Sr7PbAl16Si16O64 (P-3) by hybrid DFT (HSE06) → calculated E_g 6.48 eV